First-principles data

| Crystal | Symmetry | System | Theory | Remark | Apparent carrier concentration from the magnitude of the mean Hall coefficient at 295 K [×10²² cm⁻³] | μH(295 K) per nm of mean free path [cm²/(V s)] |
|---|---|---|---|---|---|---|
| Mg3Pd | P63cm | r2SCAN structure | HSE06 + Boltzmann transport with a constant mean free path | the same calculation in r2SCAN missed its lab check | 18.3 | 0.279 |
| Al₈Mo₃ | C2/m, #12 | structure optimized with r2SCAN, axes chosen so that c > a > b | r2SCAN+SOC + Boltzmann transport with a constant mean free path | the same calculation in r2SCAN missed its lab check; its Fermi surface is small, so slight doping could change this greatly; it has a gap, or nearly one, in some functional, so may be no metal | 0.0477 | 2.87 |
| Cr3Si-type Nb₃Rh | - | r2SCAN-relaxed structure | LAK + Boltzmann transport with a constant mean free path | the same calculation in r2SCAN missed its lab check | 6.04 | 0.680 |
| Ca2Pd2Ag | Immm | r2SCAN structure, axes a < b < c | LAK + Boltzmann transport with a constant mean free path | the same calculation in r2SCAN missed its lab check | 1.97 | 1.84 |
| YNi2B2C | I4/mmm | r2SCAN structure | r2SCAN+SOC + Boltzmann transport with a constant mean free path | the same calculation in r2SCAN missed its lab check | 2.47 | 2.51 |
| Au₂Pb | Fd3̄m, #227 | r2SCAN-relaxed structure | PBEsol + Boltzmann transport with a constant mean free path | the same calculation in r2SCAN missed its lab check | 0.284 | 5.31 |
| B₄Os₅Sc₂ | Pbam, #55 | relaxed using the r2SCAN functional, c the shortest axis and b the longest | r2SCAN + Boltzmann transport with a constant mean free path | this method missed its lab check; so anisotropic that a polycrystal's value can lie far from the mean | 0.561 | 2.07 |
| rock-salt YS | Fm-3m | r2SCAN structure | HSE06 + Boltzmann transport with a constant mean free path | the same calculation in r2SCAN missed its lab check | 3.00 | 2.07 |
| L12 LaSn3 | Pm-3m | r2SCAN structure | LAK + Boltzmann transport with a constant mean free path | the same calculation in r2SCAN missed its lab check | 7.58 | 0.876 |
| AlC₂Ti₃ MAX phase | - | r2SCAN-relaxed structure | LAK + Boltzmann transport with a constant mean free path | the same calculation in r2SCAN missed its lab check; so anisotropic that a polycrystal's value can lie far from the mean | 2.18 | 1.41 |
| B₂GaIr₅Mg₂ | P4/mbm, #127 | r2SCAN-relaxed structure | HSE06 + Boltzmann transport with a constant mean free path | the same calculation in r2SCAN missed its lab check | 2.50 | 1.37 |
| CuLi₂Sn | F4̄3m, #216 | r2SCAN-relaxed structure | HSE06 + Boltzmann transport with a constant mean free path | the same calculation in r2SCAN missed its lab check | 2.89 | 1.93 |
| AsLuPt | P6₃/mmc, #194 | r2SCAN-relaxed structure | LAK + Boltzmann transport with a constant mean free path | the same calculation in r2SCAN missed its lab check; so anisotropic that a polycrystal's value can lie far from the mean | 1.31 | 1.66 |
| Cu₄RbS₃ | P4/mmm, #123 | r2SCAN-relaxed structure | LAK + Boltzmann transport with a constant mean free path | the same calculation in r2SCAN missed its lab check; so anisotropic that a polycrystal's value can lie far from the mean | 0.646 | 3.22 |
| B20 CoSi | P2₁3, #198 | r2SCAN-relaxed structure | r2SCAN + Boltzmann transport with a constant mean free path | this method missed its lab check; may not be converged; the bands' parts of the mean Hall coefficient nearly cancel, so unequal scattering could change even its sign | 0.361 | 1.52 |
| NbRh | P2/m | r2SCAN structure, axes b < a < c | PBEsol + Boltzmann transport with a constant mean free path | the same calculation in r2SCAN missed its lab check; the lattice has imaginary phonons at 295 K in one or more functionals | 10.9 | 0.739 |